Computed values

hydrogen-terminated 4H-SiC(0001) with one Si-H bond per top-layer Si atom, etch step (*C)3SiH + O(g) → (*C)3Si• + OH(g) (O• taking H), lateral cell size: 0.98 nm² by r²SCAN+rVV10 (remark: on the hexagonally stacked one of this polytype's two terraces) → highest occupied orbital energy of the initial slab on the absolute vacuum scale -6.14 eV, vacuum-aligned LUMO level of the starting slab -3.29 eV
wurtzite-phase ZnO(0001), hydroxylated at 5.6 bridging OH per nm², with a subsequently adsorbed load of 7.4 HCl per nm², in-plane supercell area: 1.08 nm2 by r²SCAN+rVV10 (remark: a rebuilt layer, which a real surface needn't reach; the polar slab has an unscreened field) → valence band edge of the slab, referenced to the vacuum level -6.86 eV, E_LUMO − E_vac of the slab -5.00 eV
(2×1) Si0.5Ge0.5(100) with one hydrogen atom chemisorbed on each atom of the surface dimers, etch step (*Ge)(*GeH)(*Si)SiH + H(g) → (*Ge)(*GeH)SiH2 + *Si• (H• breaking the Si-Si back bond), at a site with one Si that starts bonded to H at 1.49, Si at 2.36, Ge at 2.40 and Ge at 2.45 Å, whose 2.36 Å bond breaks, 1.22 nm² cell by r²SCAN+rVV10 (remark: its k-points omit Γ, so the gap may be too wide; one random arrangement of the alloy) → highest occupied orbital energy of the initial slab on the absolute vacuum scale -5.06 eV, vacuum-aligned LUMO level of the starting slab -3.38 eV
OH/NH-terminated β-Si3N4(0001) (6.0 OH/nm², 6.0 NH/nm²), etch step (*N)SiF3 + HCl(g) → *NH + SiClF3(g) (HCl breaking the last Si-N back bond; once the site has reacted with 2 HF), lateral cell size: 1.50 nm² by r²SCAN+rVV10 (remark: one edge is a state of the slab's back; the reference surface relaxed to a lower form; the surface is metastable, as it has a lower form) → highest occupied orbital energy of the initial slab on the absolute vacuum scale -6.73 eV, vacuum-aligned LUMO level of the starting slab -2.12 eV, highest occupied eigenvalue of the reacted slab, referenced to the vacuum level, with no gas-phase products present -6.43 eV, vacuum-aligned lowest unoccupied level of the product slab, free of gaseous products -1.79 eV